DFT results

We ran r2SCAN+rVV10 on a C atom (bonded to O and Mo; one of 5 alike) of intact adsorbed Mo(CO)6 on hydroxylated monoclinic HfO2(-111), with 2.3 terminal OH and 2.3 bridging OH per nm² (coverage 0.76 per nm²) (remark: a bond of the surface opens) and found that its r(C-O) is 1.17 angstrom, its r(C-Mo) is 1.99 angstrom and its vertical distance above the highest heavy atom of the adsorbate-free surface is 1.1 angstrom.

We ran DFT (r2SCAN) on a Ga atom (bonded to 4 O; 3.70 Å from the defect) at an O vacancy holding two H (charge +2; as one H on metal and a hydroxyl; the missing O was bonded to 1 In, 1 Ga and 1 Zn; nearest metals Ga at 1.8 Å, In at 2.1 Å, Zn at 2.6 Å, Ga at 3.1 Å and Zn at 3.8 Å) in low-density amorphous InGaZnO4 (4.75 g/cm³) (remark: such values missed their lab check; a learned potential made the glass) and found that its C_Q(⁷¹Ga) is 21.5 MHz and its η (EFG) is 0.81.

We ran r2SCAN-D4//ωB97X-D3(BJ) on the TiBr2 + Cl⁺ + 2e⁻ channel in the electron ionization of gas-phase TiClBr2 (remark: not checked against measurements) and found that its Eth (thermochemical, 0 K) is 17.68 eV.

We ran transition-state theory with Eckart tunneling on r2SCAN-D4//ωB97X-D3(BJ) on the gas-phase reaction HfCpCl3 + Si(OCH3)(OSiH3)3 → Hf(OSi(OSiH3)3)Cl3 + cyclo[CH(CH3)CHCHCHCH] (second reactant: a molecular model of a methoxy group; surface modeled: silica) (remark: not checked against measurements; another of the model's groups binds in the highest saddle, which may lie too low) and found that its decadic logarithm of the reaction rate constant in cm³ per molecule per second at 100 °C in the high-pressure limit is -49.8, its decadic logarithm of the reaction rate constant in cm³ per molecule per second at 200 °C in the high-pressure limit is -43.1, its decadic logarithm of the reaction rate constant in cm³ per molecule per second at 300 °C in the high-pressure limit is -38.6 and its decadic logarithm of the reaction rate constant in cm³ per molecule per second at 400 °C in the high-pressure limit is -35.4.